Formula, Space group, System, Method, Remark, D(E) averaged from about 0.2 eV below to about 0.2 eV above EF [states/eV per atom], Near-EF spin polarization [%], E_strained − E_unstrained [meV/atom]
FeNiP, "Pm, monoclinic", "+2% biaxial strain in the (010) plane, other dimensions held", DFT (PBE), doubtful, 0.446, -52.39, 12.41